The neutral N_i defect in ordered Zr0.5Ti0.5Te2 in P2/m, No. 10 (48 atoms per supercell) was studied in mBEEF, where its density of states within about 0.4 eV of the Fermi energy equals 0.306 states/eV per atom. Within HSEsol, the (010) Sc2Ag2SnS6 surface in C2/m, No. 12 (film thickness 16.7 Å) is found to have an IP of 5.7 eV. the (010) TiMo6 surface in Fmmm, No. 69 (film thickness 11.1 Å) was studied in N12 (remark: doubtful: it includes the strain energy of another functional's geometry), where its specific surface energy equals 3.0 J/m^2. Within PBEsol+DMFT, the Sn_Ge defect in Mn3GeC in Pm-3m, No. 221 (1 out of 7) is found to have a largest persistent d-electron local moment in the paramagnet of 1.084 μ_B and a largest instantaneous d-electron local moment of 2.168 μ_B. TiMnIrSn in F-43m, No. 216 was studied in PBEsol, where its VRH Poisson's ratio equals 0.298, its isotropic aggregate V_P equals 5.517 km s⁻¹, its transverse sound velocity v_t of the polycrystalline aggregate equals 2.959 km s⁻¹ and its elastic-constant Debye temperature T_D equals 402.4 K. Within HSE06, CaTi2O5 in P-1, No. 2 is found to have a theoretical energy band gap of 4.5 eV. Ba5Bi2O2 in C2/m was studied in HSE06, where its mean interatomic distance between bismuth and its 8 nearest neighbouring atoms equals 3.710 Å. Within LDA, AuCu3-type PuAl3 is found to have a density of states within about 0.4 eV of the Fermi energy of 1.065 states/eV per atom and a maximum spin magnetic moment on a single atom of 4.738 μ_B. Within LAK, a neutral Ti vacancy in MnB2TiO6 in R-3 (40-atom cell, from the pure elements) (remark: doubtful: it includes the strain energy of another functional's geometry) is found to have a ΔE_f of 10.3 eV. Within LDA, Zr substituting for Ti (4-fold site) in Ti8C5 in R-3m (3.12% Zr) is found to have a density of states within about 0.4 eV of the Fermi energy of 0.526 states/eV per atom. Within r²SCAN+rVV10, Na3CoO2 in P42/mnm, No. 136 is found to have a net magnetic moment μ of 0.3 μ_B/atom. Within r2SCAN, Si substituting for Ga in NbCr4Ga in F-43m (1 in 4) is found to have a density of states within about 0.4 eV of the Fermi energy of 0.551 states/eV per atom.